Within r2SCAN+rVV10 and r2SCAN, zirconium diselenide (P6₃mc) is found to have a wavenumber of the most intense Raman band of 195 cm^-1, an integrated intensity of the strongest Raman line as a percentage of the total of 80, an absolute Raman scattering efficiency of the strongest line of 8100 ×10⁻⁹ per cm per sr, a differential Raman cross section per unit volume summed over all lines of 10000 ×10⁻⁹ per cm per sr and an average electronic dielectric constant of 10.23.

Within r2SCAN, strontium hexahydroxozincate (P2₁/c) is found to have a wavenumber of the most intense Raman band of 3584 cm^-1, an integrated intensity of the strongest Raman line as a percentage of the total of 26, an absolute Raman scattering efficiency of the strongest line of 95 ×10⁻⁹ per cm per sr, a differential Raman cross section per unit volume summed over all lines of 360 ×10⁻⁹ per cm per sr and an average electronic dielectric constant of 2.96.

Within r2SCAN, La2Bi2Ti3O12 (Fmm2) is found to have a wavenumber of the most intense Raman band of 248 cm^-1, an integrated intensity of the strongest Raman line as a percentage of the total of 19, an absolute Raman scattering efficiency of the strongest line of 510 ×10⁻⁹ per cm per sr, a differential Raman cross section per unit volume summed over all lines of 2600 ×10⁻⁹ per cm per sr and an average electronic dielectric constant of 5.73.

Within r2SCAN, strontium pyrovanadate (C2/m) is found to have a wavenumber of the most intense Raman band of 911 cm^-1, an integrated intensity of the strongest Raman line as a percentage of the total of 37, an absolute Raman scattering efficiency of the strongest line of 260 ×10⁻⁹ per cm per sr, a differential Raman cross section per unit volume summed over all lines of 710 ×10⁻⁹ per cm per sr and an average electronic dielectric constant of 3.28.